Simulation summary

We ran GFN1-xTB (tight binding) on wurtzite gallium arsenide (space group #186) (+2% biaxial strain in the (10-10) plane) and found that its energy relative to the unstrained structure is 6.591 meV atom⁻¹ and its ⟨σ_∥⟩ (tension positive) is 2.136 GPa.

We ran PET-MAD-S 1.6 (machine-learned potential) on rhombohedral HfZnO3 (space group #161) (+4.5% shear strain between [11-20] and [0001]) and found that its energy relative to the unstrained structure is 6.134 meV atom⁻¹ and its τ is 3.766 GPa.

When trigonal ordered Cd0.5Zn0.5Te (space group #156) (+1.5% biaxial strain in the (0001) plane, other dimensions held) is calculated with CHGNet 0.3.0 (machine-learned potential), the energy relative to the unstrained structure is 2.674 meV atom⁻¹ and the ⟨σ_∥⟩ (tension positive) is 0.886 GPa.

We ran PBE+D3(BJ) on an isolated sheet of Ge2CO2 (+3% biaxial strain in its plane) and found that its energy relative to the unstrained structure is 18.10 meV atom⁻¹ and its mean in-plane stress (σ_xx + σ_yy)/2 (negative in compression) is 4.713 N/m.

We ran MACE-MPA-0 (machine-learned potential) on tetragonal Cd4Sc (space group #87) (-1% uniaxial strain along [001]) and found that its energy relative to the unstrained structure is 0.261 meV atom⁻¹ and its axial stress under uniaxial loading (tensile positive) is -0.373 GPa.

We ran PET-OMAD-S+D3(BJ) (machine-learned potential) on cubic indium nitride (space group #216) (-1.5% biaxial strain in the (001) plane) and found that its energy relative to the unstrained structure is 2.961 meV atom⁻¹ and its ⟨σ_∥⟩ (tension positive) is -2.098 GPa.

We ran MACE-MPA-0 (machine-learned potential) on hexagonal CuCo (space group #194) (+1.5% biaxial strain in the (0001) plane) and found that its energy relative to the unstrained structure is 6.436 meV atom⁻¹ and its ⟨σ_∥⟩ (tension positive) is 5.772 GPa.

We ran CHGNet 0.3.0 (machine-learned potential) on tetragonal Sn3SSeTe (space group #107) (+1% biaxial strain in the (100) plane) and found that its energy relative to the unstrained structure is 0.261 meV atom⁻¹ and its ⟨σ_∥⟩ (tension positive) is 0.135 GPa.

We ran DFT (PBE) on Na4TeO5 (space group P-1) (-2.4% biaxial strain in the (100) plane) and found that its energy relative to the unstrained structure is 6.772 meV atom⁻¹ and its ⟨σ_∥⟩ (tension positive) is -3.431 GPa.

We ran DFT (PBE) on Mg2PCl (space group R3m) (-2.4% biaxial strain in the (0001) plane) and found that its energy relative to the unstrained structure is 9.390 meV atom⁻¹ and its ⟨σ_∥⟩ (tension positive) is -2.455 GPa.

When tetragonal ordered Zr0.5Ti1.5NbN3 (space group #123) (+3% uniaxial strain along [100]) is calculated with PET-MAD-S 1.6 (machine-learned potential), the energy relative to the unstrained structure is 7.683 meV atom⁻¹ and the axial stress under uniaxial loading (tensile positive) is 7.752 GPa.

We ran PBE+D3(BJ) on Sn4GeSe10 (space group P-3m1) (+2.4% uniaxial strain along [1-100], other dimensions held) and found that its energy relative to the unstrained structure is 4.195 meV atom⁻¹ and its axial stress under uniaxial loading (tensile positive) is 2.348 GPa.

We ran DFT (PBEsol) on antifluorite sodium selenide (+2% biaxial strain in the (110) plane, other dimensions held) and found that its energy relative to the unstrained structure is 2.467 meV atom⁻¹ and its ⟨σ_∥⟩ (tension positive) is 1.140 GPa.

When rhombohedral VZr4C5 (space group #166) (+1.5% biaxial strain in the (0001) plane) is calculated with PET-MAD-S 1.6 (machine-learned potential), the energy relative to the unstrained structure is 8.259 meV atom⁻¹ and the ⟨σ_∥⟩ (tension positive) is 7.047 GPa.

We ran Stillinger-Weber (force field) on tetragonal ordered HgS0.5Se0.5 (space group #115) (+1% uniaxial strain along [001], other dimensions held) and found that its energy relative to the unstrained structure is 0.660 meV atom⁻¹ and its axial stress under uniaxial loading (tensile positive) is 0.792 GPa.

We ran DFT (PBE) on trigonal Ga2AlIn3P3As3 (space group #157) (+1% biaxial strain in the (0001) plane) and found that its energy relative to the unstrained structure is 1.976 meV atom⁻¹ and its ⟨σ_∥⟩ (tension positive) is 1.245 GPa.

We ran EAM (force field) on B2 cobalt aluminide (space group #221) (+1.5% uniaxial strain along [111]) and found that its energy relative to the unstrained structure is 2.240 meV atom⁻¹ and its axial stress under uniaxial loading (tensile positive) is 4.287 GPa.

When Ge (space group P43212) (+1.5% uniaxial strain along [110], other dimensions held) is calculated with Tersoff (force field), the energy relative to the unstrained structure is 1.315 meV atom⁻¹ and the axial stress under uniaxial loading (tensile positive) is 1.285 GPa.

When cubic cesium tin(IV) iodide (space group #225) (-3% biaxial strain in the (001) plane) is calculated with r2SCAN meta-GGA, the energy relative to the unstrained structure is 4.783 meV atom⁻¹ and the ⟨σ_∥⟩ (tension positive) is -0.596 GPa.

We ran DFT (PBEsol) on ScIn2AlO6 (space group R3) (+2.4% biaxial strain in the (0001) plane) and found that its energy relative to the unstrained structure is 14.53 meV atom⁻¹ and its ⟨σ_∥⟩ (tension positive) is 8.575 GPa.

When cubic nickel germanate (space group #227) (+0.75% biaxial strain in the (001) plane) is calculated with CHGNet 0.3.0 (machine-learned potential), the energy relative to the unstrained structure is 0.526 meV atom⁻¹ and the ⟨σ_∥⟩ (tension positive) is 1.171 GPa.

We ran rev-vdW-DF2 on trigonal Ge2As2Te5 (space group #164) (+0.5% uniaxial strain along [11-20]) and found that its energy relative to the unstrained structure is 0.143 meV atom⁻¹ and its axial stress under uniaxial loading (tensile positive) is 0.342 GPa.

When tetragonal CrHf3C2N2 (space group #99) (+0.5% biaxial strain in the (001) plane) is calculated with PET-OMat-S (machine-learned potential), the energy relative to the unstrained structure is 0.939 meV atom⁻¹ and the ⟨σ_∥⟩ (tension positive) is 2.557 GPa.

We ran DFT (PBEsol) on rhombohedral ordered FeGe0.25Si0.75 (space group #146) (+2% biaxial strain in the (0001) plane, other dimensions held) and found that its energy relative to the unstrained structure is 13.96 meV atom⁻¹ and its ⟨σ_∥⟩ (tension positive) is 9.757 GPa.

We ran PET-OMat-S (machine-learned potential) on cubic rubidium auride (space group #221) (+0.75% biaxial strain in the (001) plane) and found that its energy relative to the unstrained structure is 0.302 meV atom⁻¹ and its ⟨σ_∥⟩ (tension positive) is 0.177 GPa.

We ran DFT (PBEsol) on orthorhombic ordered SnS1.5Se0.5 (space group #44) (-1.2% uniaxial strain along [100]) and found that its energy relative to the unstrained structure is 0.985 meV atom⁻¹ and its axial stress under uniaxial loading (tensile positive) is -0.956 GPa.

We ran PET-MAD-S 1.6 (machine-learned potential) on Ga3Al2Sb5 (space group R3m) (+4.5% biaxial strain in the (0001) plane) and found that its energy relative to the unstrained structure is 37.78 meV atom⁻¹ and its ⟨σ_∥⟩ (tension positive) is 4.423 GPa.

When SrPtSb (space group P-6m2) (+1.5% biaxial strain in the (0001) plane) is calculated with DFT (PBEsol) (remark: doubtful), the energy relative to the unstrained structure is 6.144 meV atom⁻¹.

When an isolated sheet of germanium selenide (+3% uniaxial strain along a shortest lattice vector) is calculated with DFT-LDA, the energy relative to the unstrained structure is 4.790 meV atom⁻¹ and the uniaxial stress as force per unit width (positive for tension) is 1.308 N/m.

We ran PET-OMat-S+D3(BJ) (machine-learned potential) on monoclinic ordered In0.5Ga0.25Al0.25N (space group #7) (+1.6% biaxial strain in the (001) plane, other dimensions held) and found that its energy relative to the unstrained structure is 7.890 meV atom⁻¹ and its ⟨σ_∥⟩ (tension positive) is 5.762 GPa.

When cubic titanium orthosilicate (space group #216) (+1.5% biaxial strain in the (001) plane, other dimensions held) is calculated with rigid-ion Morse (force field), the energy relative to the unstrained structure is 6.255 meV atom⁻¹ and the ⟨σ_∥⟩ (tension positive) is 3.241 GPa.

We ran optB88-vdW on trigonal ordered In0.5Al0.5As (space group #156) (+1.2% uniaxial strain along [0001]) (remark: doubtful: it includes the strain energy of another functional's geometry) and found that its energy relative to the unstrained structure is -2.802 meV atom⁻¹.